Simulation summary

Crystal	Case	Theory	Remark	Result
N(CH<sub>3</sub>)<sub>2</sub> adsorbed on Al/Rh-terminated RhAl(110)	A = 1.01 nm²	rev-vdW-DF2	at best metastable in rev-vdW-DF2; a forced packing, past saturation; may be far too high, as forms that rebuild the surface were set aside	work function (7.9 per nm²) 3.66 eV; mean Bader charge per adsorbate (7.9 per nm²) -0.69 e
pristine Mo(110)	C atom (bonded to 2 H and 2 C; one of 2 alike) of intact adsorbed BuOH, adsorbed at a surface density of 0.89 × 10¹⁴ per cm²	PBEsol ΔSCF on r2SCAN+rVV10 geometries	not checked against measurements	core-level C 1s binding-energy shift (relative to C bonded to 2 H and 2 C in gaseous BuOH, 1.52 and 1.52 Å from its heavy neighbours, after adding the adsorbate-free surface's work function) -0.63 eV
Al_Hf + V_O complex at the (110)-plane 180° domain wall in Pca2₁ orthorhombic Hf<sub>0.5</sub>Zr<sub>0.5</sub>O<sub>2</sub>	tetragonal distortion pattern reversed, polar layers aligned, cation layers alternating along c, charge state +1, defect pair at (0, 0, 0) and (0.25, -0.25, 0.25) in the nonpolar parent cell, 3-fold coordinated O site, wall area 74 Å² per pair	r2SCAN+rVV10	not checked against measurements; uncorrected for its images' field, which can attract the wall	binding energy to the wall (positive if they attract) 0.626 eV; size of its energy difference between the two domains 0.000 eV
bare Cu(111)	reaction Hf(NMe2)4 → C8H23HfN4* + H* (by C-H scission; Hf(NMe2)4 = tetrakis(dimethylamido)hafnium) at a full inhibitor layer of HCOOH (bound by HCOOH → CHO2* + ½ H2; 6.7 per nm²), less one molecule per cell,, 1.48 nm² cell	r2SCAN+rVV10	not checked against measurements; an unconfirmed saddle; the inhibitors move aside, over an unknown barrier	transition-state energy (relative to the separated reactants) -1.23 eV; activation barrier (from the adsorbed state) 0.21 eV